First-principles data

Formula, Symmetry, Method, Work function [eV]
(001)-oriented Nb₂Se surface, C2/m, r2SCAN+rVV10, 3.6